{"compound": "bare Rh(111)", "system": "ordered monolayer of the carboxylic acid C11H5F17O2 (R-COOH → RCOO* + ½ H2, R = 1H,1H,2H,2H-perfluorodecyl), 2.68 molecules per nm², 1 per cell", "method": "optB88-vdW on rev-vdW-DF2 geometries", "remark": "not checked against measurements; noisy by about 0.05 eV", "bare-substrate work function [eV]": 5.46}